As-for-Si substitution at plane 2, site 4 (4-fold coordinated by Si) in a-Mo₀.₃₃Si₀.₆₇-on-Si contact sample 2; HSE06 + spin-orbit coupling; segregation energy relative to the bulk: -1.09 eV; change in electron Schottky barrier height: -0.076 eV
O-doped Ru (11-22) GB (interstitial site 3); r2SCAN (our DFT code, on a learned potential's structure, coarse mesh, cutoff ev: 650); segregation energy per point defect: -0.17 eV
selenium impurity occupying germanium site 8 in plane 5, surrounded by 1 Ge and 3 Si, at an amorphous Ti₀.₅₀(Si,Ge)0.50 contact on Si₀.₅Ge₀.₅ (wide sample 3); r2SCAN (VASP, unrelaxed); segregation energy relative to the bulk: -0.68 eV; change in electron Schottky barrier height: -0.609 eV
Mo Σ13(510) grain boundary; r2SCAN (CP2K, on a learned potential's structure, mesh ang: 28, transmission mesh ang: 130); resistance-area product: 0.543 fΩ m²
Rh Σ3(112) GB with P (site 1) and Cl (site 3) interstitials; PET-MAD (a learned potential); segregation energy per point defect: -1.47 eV; grain boundary energy (GBE): -1.80 J/m^2; grain boundary expansion: 1.59 Å
S-doped Ru (10-15) GB (interstitial site 1); LDA (Quantum ESPRESSO, on a learned potential's structure); segregation energy per point defect: -2.08 eV; grain boundary energy (GBE): 1.08 J/m^2
Si migration along O-Si⁴⁺-O at the Si(001)/SiO₂ interface (model A, around site 17, Si-O-Si angles 142° and 165°); HSE06 (VASP, on relaxed structures); migration energy barrier: 0.31 eV
a Σ13(510) grain boundary in Mo with O in hole 1 and O in hole 2; LDA (VASP, on a learned potential's structure); segregation energy per point defect: -2.35 eV
H hopping along P(for O)-Si⁴⁺-O in amorphous SiO2, model B (around 40: Si-O-Si 129° and 131°); HSE06; reaction energy of the hop: 1.84 eV
O/Cr(110) at +3% strain; the mean of r2SCAN and BEEF-vdW; O chemisorption energy at 1/4 ML: -4.58 eV; adsorption energy of oxygen on increasing the coverage from 1/4 to 1/2 ML: -3.94 eV; energy of adsorption of additional oxygen from 1/2 up to 1 monolayer coverage: -3.05 eV; work function shift at 1/4 ML coverage: 0.09 eV; perpendicular O vibrational frequency at 1/4 ML: 503 cm⁻¹; energy change ΔE for reversing the order of the top two layers beneath an oxygen adlayer: 0.00 eV per atom
P jump via Si3+–O–Si4+ in Si(110)–SiO₂ interface model C (crossing site 5, ∠Si–O–Si = 132°); r2SCAN (VASP, relaxed, repeats: 2x1x1); formation energy referenced to the atom in crystalline Si: 2.45 eV
C migration along the Si⁰-Si³⁺-O path at the Si(110)/SiO₂ interface (model G, entry 17, Si-Si bond length 2.33 Å, Si-O-Si angle 136°); HSE06 (VASP, on relaxed structures, repeats: 2x1x1); formation energy referenced to the atom in crystalline Si: 0.6 eV
oxygen adlayer formed by exposing Ti(0001) to 100 langmuirs of O₂ at 300 K; the mean of r2SCAN and BEEF-vdW (remark: a bulk oxide is more stable); differential adsorption energy of atomic oxygen at the coverage reached: -4.48 eV; ⟨E_ads(O)⟩: -5.48 eV
boron diffusion along the Si²⁺-O-Si³⁺ bridge (site 19, bond angle 148°) in model B of the SiO₂/Si(001) interface at a strain of +1.5%; PET-MAD (a learned potential); reaction energy of the hop: 0.720 eV
O/Re(0001) at -3% strain; BEEF-vdW (VASP, free layers: 2, k points: 12, layers: 4); O chemisorption energy at 1/4 ML: -3.18 eV; adsorption energy of oxygen on increasing the coverage from 1/4 to 1/2 ML: -3.06 eV; energy of adsorption of additional oxygen from 1/2 up to 1 monolayer coverage: -2.67 eV
vacancy-containing (11-24) GB in Ru (tight site vacant); r²SCAN; segregation energy per point defect: -2.14 eV; grain boundary energy (GBE): 2.27 J/m^2; grain boundary expansion: 0.347 Å; resistance-area product: 0.75 fΩ m²
Σ3(112) grain boundary of iridium with solute Cl in interstice 1; r²SCAN; grain boundary expansion: 1.60 Å; resistance-area product: 0.962 fΩ m²
S-for-Si substitution at plane 2, site 1 (4-fold coordinated by Si) in a-Ti₀.₅₀Si₀.₅₀-on-Si contact sample 14; r2SCAN (our DFT code, unrelaxed, k points: 2); segregation energy relative to the bulk: -1.37 eV; change in electron Schottky barrier height: -0.280 eV
a Σ27(115) grain boundary in Cu; LDA (CP2K, on a learned potential's structure, transmission mesh ang: 130); resistance-area product: 0.083 fΩ m²
B for Ge in the film (site 1, with 1 Ti and 4 Ge as neighbours) at a contact of amorphous Ti0.33(Si,Ge)0.67 on Si0.5Ge0.5, sample 2; HSE06 + spin-orbit coupling; segregation energy relative to the bulk: -0.07 eV; change in electron Schottky barrier height: 0.120 eV
insertion reaction of SiHF with the H₃C–SiH₃ σ bond; MP2 (PySCF, basis: jun-cc-pV(Q+d)Z); ΔE_ST of the inserting species: 149.25 kJ/mol
a Σ5(210) grain boundary in Ir with P in hole 1 and B in hole 2, in a 2-fold cell; PET-MAD (a learned potential, grain ang: 18, relaxed ang: 13); segregation energy per point defect: -1.20 eV; grain boundary expansion: 0.736 Å
Se hopping along O-Si⁴⁺-O at a Si(001)/SiO2 interface, model B (around 21: Si-O-Si 150° and 141°); PET-MAD (a learned potential); migration energy barrier: 0.45 eV
As for Si in the film (site 8, with 9 Ti as neighbours) at a contact of amorphous Ti0.62(Si,Ge)0.38 on Si0.5Ge0.5, sample 2; r2SCAN (VASP, unrelaxed); segregation energy relative to the bulk: -1.56 eV; change in electron Schottky barrier height: -0.01 eV
insertion reaction of SiHCl with the H₃Si–SnH₃ σ bond; ωB97M-V (PySCF, def2-TZVPD); insertion TS energy relative to isolated reactants: 5.57 kJ/mol
a Σ19(331) grain boundary in Rh with F for its roomy atom; PET-MAD (a learned potential); segregation energy per point defect: -2.09 eV; grain boundary energy (GBE): -0.91 J/m^2; grain boundary expansion: 0.874 Å
Al_Si defect at film site 7 of Si/a-Ti₀.₅₀Si₀.₅₀ interface sample 6 (coordination environment: 7 Ti, 3 Si); r²SCAN; V_doped − V_undoped: 2.52 Å3; residual ΔE after dopant removal: 0.00052 eV; magnitude of the residual volume change after removing the dopant: 0.078 Å3
Ir Σ5(310) GB with S substituting for Ir at the expanded site; r2SCAN (VASP, on a learned potential's structure, mesh ang: 24, spin orbit: True); segregation energy per point defect: -2.04 eV
(NH)_O→Si⁴⁺→O hop of Si at the Si(001)–SiO₂ interface (model A, around no. 28, θ(Si–O–Si) = 148°, 148°); HSE06 (VASP, on relaxed structures, arrangements: 3, test path: True); migration energy barrier: 0.72 eV
oxygen adsorbed on -2%-strained Rh(111) after dosing 100 L O₂ at 300 K; kinetic Monte Carlo on the mean of r2SCAN and BEEF-vdW; O_ads coverage: 0.45 ML
a Σ5(310) grain boundary in Co with P in hole 1; r2SCAN (our DFT code, mesh ang: 32, transmission mesh ang: 130); resistance-area product: 1.011 fΩ m²
oxygen adlayer formed by exposing Pd(111) to 300 langmuirs of O₂ at 600 K; kinetic Monte Carlo on the mean of r2SCAN and BEEF-vdW; O_ads coverage: 0.15 ML